Computed values

* BiTe in #164: GFN1-xTB (tight binding) bulk modulus 72 GPa
* WNiCuAl in #99: PET-OMat-S (machine-learned potential) (remark: without LO-TO splitting) highest zone-center phonon frequency 305 cm-1
* TiSi in #65, -2.4% uniaxial deformation along [001], cell otherwise fixed: GGA-PBE calculated band gap 0.00 eV; vs experiment: unstrained TiSi (Pnma): band gap = 0 eV (metallic, no gap)
* Sc₂SeTe₂, two-dimensional structure, uniaxially strained in-plane by -1.2%, normal to a shortest lattice vector: GGA-PBEsol (remark: doubtful) electron affinity 4.80 eV
* LaReZn₂ in #123: WC (remark: doubtful) density of states within about 0.2 eV of the Fermi level 0.561 states/eV per atom
* Ga₂SeS in #187, under an applied pressure of 3 GPa: GW (G0W0@PBEsol) calculated band gap 1.71 eV
* NiHg₄ in #229, under an applied pressure of 6 GPa: r²SCAN lattice constant a 5.954 Å, density 13.55 g/cm³, mean distance to the nearest neighbour 2.578 Å, shortest distance from Ni to its first shell of neighbours 2.578 Å, longest distance from Ni to its first shell of neighbours 2.578 Å, change in volume -6.959 %; vs experiment: NiHg4 (bcc, Im-3m) at ambient pressure: a = 6.016 Å
* Hf₃Zr₃N₄ in #8, +1% axial strain in the [001] direction: PET-OMat-S (machine-learned potential) volume 14.3 Å³/atom
* WMoSe₄, two-dimensional structure, uniaxially strained in-plane by +3.6%, normal to a shortest lattice vector: GGA-PBEsol energy relative to the unstrained cell 13.32 meV/atom, uniaxial stress, positive in tension 3.838 N/m
* NaTaSO₂ in #123: DFT-LDA elastic constant C33 276.4 GPa, elastic constant C44 49.39 GPa, Poisson's ratio (Hill average) 0.263, longitudinal speed of sound in a polycrystal 6.876 km/s, transverse speed of sound in a polycrystal 3.897 km/s, elastic Debye temperature 523.9 K
* Gd2Rh12Sb7 in P-3: PBE+U formation energy -0.55 eV/atom
* ZnAuGe₂ in #31: GGA-PBE formation energy 0.11 eV/atom
* AlBN2 in Pmm2: MACE-MPA-0+D3(BJ) (machine-learned potential) (remark: doubtful: it relaxed to a cell whose proportions differ from the given one's by over 8%) volume 12.5 Å³/atom
* Li2ZrF6 in P-31m, -1% biaxial strain in the (0001) plane: RPBE (remark: doubtful) hole mass (harmonic mean over directions) 4.238 m_e
* IrCoSi4 in R-3m: PET-OMat-S (machine-learned potential) lowest optical phonon at the zone centre (negative if imaginary) 102.5 cm⁻¹
* InGaO₃ in #148: PW91 hole mass (harmonic mean over directions) 1.806 m_e